First-principles data

As dangling bond (backed by one As, one Ga and one In) with S in place of the As near the interface of Al2O3 on As-terminated In0.5Ga0.5As(001), 0.9 Å into the In0.5Ga0.5As from interface 1, the upper As-terminated (001) face of In0.5Ga0.5As against Al2O3 by TASK (remark: one site in one model; includes a wider rearrangement of the stack; the same calculation in HSE06 missed its lab check) -> 0/-2 trap level above the In0.5Ga0.5As valence band edge 0.14 eV